With r2SCAN+rVV10, we obtain for interstitial F in α-GeSe in Pnma a d_NN(F–Ge) at q = +1 of 1.77 Å and a d_NN(F–Ge) at q = -1 of 1.82 Å.
Calculations on wurtzite GaN co-doped with Mg (8.33% of cation sites) and Ti (8.33% of cation sites) (fully relaxed, single Ga40Mg4Ti4N48 SQS, single domain) with r²SCAN (remark: the same calculation in r2SCAN+rVV10 missed its lab check) yield a piezoelectric coefficient d33 of 3.7 pm/V, a piezoelectric coefficient d31 of -1.7 pm/V, a piezoelectric coefficient d15 of -2.7 pm/V and an effective thin-film piezoelectric constant d33,f, clamped in plane, along c of 2.71 pm/V.
Calculations on gaseous NCl (name: nitrogen monochloride) with ωB97M-V//ωB97X-D3(BJ) (remark: not checked against measurements; the ion is at best metastable) yield an adiabatic electron affinity E_ea of 0.68 eV and an anion VDE of 0.86 eV.
With r2SCAN+rVV10, we obtain for CF4/Si(110):H, with each top-layer Si bonded to a single H (molecularly adsorbed at 0.80 per nm²) a surface distortion energy of 0.00 eV, an energy cost of distorting the adsorbate from its free geometry to its adsorbed geometry of 0.00 eV, an adsorbate-surface interaction energy E_int at the adsorbed geometry of -0.15 eV, a nonlocal correlation contribution to the adsorption energy (dispersion) of -0.11 eV, a change in zero-point energy upon adsorption of 0.01 eV and a highest adsorbate harmonic frequency of 1240 cm⁻¹.
Calculations on 4H-SiC (P63mc) with N on 1.56% of the C sites (7.6×10²⁰ cm⁻³) (periodic array of neutral dopants, site beside 4 Si (quasi-cubic), at the undoped r2SCAN lattice, site symmetry 3m, no spin-orbit coupling) with LAK on r2SCAN geometries (remark: not checked against measurements; another form is close in energy, and other methods may prefer it) yield a Fermi level relative to the conduction band minimum of the undoped host at the same electron concentration with a jellium background of 0.285 eV.
Calculations on the ionizing electron–MoH(CO)4 collision in the gas phase that yields the MoH(CO)3 cation, a neutral CO fragment and 2 free electrons with r2SCAN-D4//ωB97X-D3(BJ) (remark: not checked against measurements) yield a thermochemical threshold E_th(0 K) of 9.06 eV.
Calculations on MoO2Cl2 on Mo(110) with 10.7 preadsorbed NH per nm² (surface cell area 1.12 nm²) with RPBE//rev-vdW-DF2 (remark: the same calculation in rev-vdW-DF2 missed its lab check on clean surfaces; the layer rearranges into a higher form than its reference, and a lower one may exist) yield an adsorption energy E_ads (negative = bound) of -0.44 eV.
With RPBE//rev-vdW-DF2, we obtain for CH3CH(CH2)CH3(a) → CH3C(CH2)CH3(a) + H(a) on NiAl(110)-Al/Ni (remark: not checked against measurements) a ΔE_rxn (species adsorbed separately) of -0.14 eV.
With ωB97M-V//ωB97X-D3(BJ), we obtain for the gas-phase unimolecular decomposition of the HfHF3 cation to HfF3 + H⁺ (remark: not checked against measurements) a dissociation energy at 0 K of 5.75 eV.
With rev-vdW-DF2 with HSE06 band edges, we obtain for Au at the Si position (Au_Si) in 4H-SiC (at the 2b position with 4 carbon neighbors averaging 1.89 Å away, atoms exchanged with the elements in their pure form) (remark: not checked against measurements) a formation energy with the Fermi level at midgap of 6.45 eV and a most stable charge state with the Fermi level at midgap of 0.00 e.
Calculations on an O atom (bonded to 2 In and 1 Ga; 2.92 Å from the defect) at an O vacancy holding one H (charge +1; as H on metal; the missing O was bonded to 2 In, 1 Ga and 1 Zn; nearest metals Zn at 1.8 Å, In at 2.0 Å, In at 2.1 Å, Ga at 2.8 Å and Ga at 3.5 Å) in amorphous phase of In-Ga-Zn-O with 3:1:2 cation stoichiometry with HSE06 on r2SCAN geometries (remark: such values missed their lab check; a learned potential made the glass) yield a ¹⁷O quadrupolar coupling constant C_Q of 4.86 MHz.
With LDA, we obtain for a TiO2/GeO2 superlattice (rutile phase, (001) stacking) (3/1 cation-layer stacking, stress-free Amm2 structure, axes of the ideal rutile cell, a ≤ b) (remark: the same calculation in PBEsol on the r2SCAN+rVV10 structure missed its lab check) an a-axis high-frequency permittivity ε_∞ of 6.38, a high-frequency dielectric constant along b of 6.38 and an ε^∞_cc of 7.59.
With r²SCAN, we obtain for an In atom (bonded to 6 O; 3.25 Å from the defect) at an O vacancy (charge 0; the missing O was bonded to 1 In and 2 Zn; nearest metals Zn at 1.4 Å, In at 1.7 Å, Zn at 1.8 Å, In at 3.2 Å and Zn at 3.5 Å) in amorphous InGaZnO4 generated with a cooling rate of 270 K/ps (remark: such values missed their lab check, which had only other elements; a learned potential made the glass; the structure isn't a minimum in HSE06) a ¹¹⁵In quadrupole coupling C_Q (eQV_zz/h) of 147 MHz and an asymmetry parameter of the nuclear quadrupole interaction of 0.46.
Calculations on SiMe3(NEt2) adsorbed on Ru(0001), with a full layer of H in fcc hollows (molecularly adsorbed at 0.99 per nm²) with vdW-DF2 (remark: not checked against measurements; at best metastable, as a reacted form is lower in r2SCAN+rVV10) yield an adsorption energy (negative if bound) of -0.59 eV.
Calculations on an O atom (bonded to 1 Si at 1.59 Å and 1 Hf at 2.01 Å with an angle of 160°; 0.1 Å into the amorphous HfO2 from the SiO2/HfO2 interface nearest the channel's lower face) in a stack of HfO2/SiO2 on Si0.75Ge0.25(001) pseudomorphically strained to Si with HSE06 (remark: one small model of the interface; the alloy is an ordered stand-in) yield an IAO atomic charge of oxygen in the electronic ground state of -0.87 e.
With PBE0-D3(BJ)//ωB97X-D3(BJ), we obtain for the gas-phase dissociative electron attachment e⁻ + Hf(EtCp)(NMe2) → Hf(NMe2) + EtCp⁻ (remark: not checked against measurements) a thermochemical threshold E_th(0 K) of 2.50 eV.
Calculations on an O atom (bonded to 2 Ga and 1 Zn at 1.81 to 2.00 Å) in amorphous ternary oxide containing gallium and zinc in a mole ratio of 2 to 1 (defect-free, melt-quenched sample 2) with HSE06 on r2SCAN geometries (remark: such values missed their lab check; a learned potential made the glass; the sign means little, as η is near 1) yield a ¹⁷O quadrupolar coupling constant C_Q of -3.45 MHz.
With a collision-limit estimate on CCSD(T)//PBE0-D3(BJ), we obtain for the gas-phase reaction HfF4(thf) → HfF4 + THF (thf: tetrahydrofuran) (remark: not checked against measurements) an upper bound on log10(k∞/s⁻¹) at 200 °C of 6.0, an upper bound on log10(k∞/s⁻¹) at 300 °C of 8.0 and an upper bound on log10(k∞/s⁻¹) at 400 °C of 9.4.
Calculations on cubic YPd2In in Fm-3m, cubic (DFT-r2SCAN optimised crystal structure) with r2SCAN + SOC + Boltzmann transport with a constant mean free path (remark: the same calculation in r2SCAN missed its lab check; the lattice has imaginary phonons at 295 K in one or more functionals; the mean Hall coefficient's sign depends on the scattering that is assumed) yield an ordinary Hall coefficient for ω_cτ ≪ 1 at 295 K (R_H < 0 for electrons) of 0.926 ×10⁻¹⁰ m³/C.
Calculations on the gas-phase reaction Mg(thd)2 → Mg(thd) + thd (thd: 2,2,6,6-tetramethyl-3,5-heptanedionato) with a collision-limit estimate on r2SCAN-D4//PBE0-D3(BJ) (remark: not checked against measurements) yield an upper bound on log10(k∞/s⁻¹) at 200 °C of -35.4, an upper bound on log10(k∞/s⁻¹) at 300 °C of -25.3 and an upper bound on log10(k∞/s⁻¹) at 400 °C of -18.2.
Calculations on Mo(CO)6 adsorbed on a full inhibitor layer of butyl(dimethylamino)dimethylsilane (bound by SiMe2(nBu)(NMe2) + H* → SiC6H15* + C2H7N; 2.1 per nm²), less one molecule per cell, on amorphous SiO2 with 4.1 OH per nm² (1.45 nm² cell) with transition-state theory on rev-vdW-DF2//r2SCAN+rVV10 (remark: not checked against measurements; one patch of a glass that a learned potential made; the slab has a lower form; with estimated vibrations) yield an E_a(molecular desorption, 250 °C) in the Arrhenius rate law of 0.36 eV, a log10(k_des/s⁻¹) for molecular desorption at 150 °C of 12.2 and a log10(k_des/s⁻¹) for molecular desorption at 250 °C of 13.0.
With PBE0-D3(BJ)/SMD//B3LYP-D4 with no outer waters, we obtain for the aqueous conversion of [Zn(C3H6NO2)(H2O)4]⁺ (octahedral, singlet, ligand bound by 1 amine N and 1 carboxyl O) to [Zn(C3H6NO2)(H2O)3]⁺ (trigonal bipyramidal, singlet, ligand bound by 1 amine N and 1 carboxyl O) (balanced by liquid water; ligand, in any protonation state: L-alaninate) (remark: not checked against measurements) a ΔG° at 25 °C of 1.9 kJ mol⁻¹.
With r²SCAN, we obtain for an O atom (bonded to 2 In and 1 Ga; 3.94 Å from the defect) at interstitial H (charge -1; as H on metal; nearest metals Zn at 1.7 Å, Ga at 1.7 Å, Zn at 2.8 Å, Zn at 2.9 Å and Ga at 3.1 Å) in amorphous phase of In-Ga-Zn-O with 5:1:3 cation stoichiometry (remark: not checked against measurements; a learned potential made the glass; usually not the lowest form at this charge; includes a lasting rearrangement of the glass; without the cell's charged background, about 0.2 eV higher per unit of positive charge; with the core hole its sign may differ) an initial-state O 1s core-level shift (CLS) from the mean O binding energy in the defect-free film of 0.07 eV and an O 1s BE shift (initial state only, same atom, defective minus pristine) of -0.09 eV.
Calculations on polar o-HfO2 co-doped with cation-site Al (6.25%) and anion-site F (3.12%) (stress-free cell, one SQS of composition Hf30Al2O62F2, uniform +P to -P reversal, polar ↔ spacer layers) with LDA (remark: the same calculation in r2SCAN+rVV10 missed its lab check; real films switch at far lower fields) yield an intrinsic coercive field from the maximum slope of the switching path, forward of 18.1 MV/cm and an intrinsic E_c from the steepest slope of the path (backward) of 13.6 MV/cm.